DFT results

DFT-r2SCAN gives EuH$_{2}$SiO$_{4}$ [No. 122] a net magnetic moment of 0.88 μB/atom.
DFT-r2SCAN predicts that La$_{3}$In$_{3}$Ga [No. 12] has a net magnetic moment of 0.00 μB/atom.
r2SCAN+U gives Li$_{4}$CoPtO$_{6}$ [No. 5] a net magnetic moment of 0.08 μB/atom.
DFT-r2SCAN gives Ni$_{3}$RhS$_{6}$ [No. 146] a net magnetic moment of 0.30 μB/atom.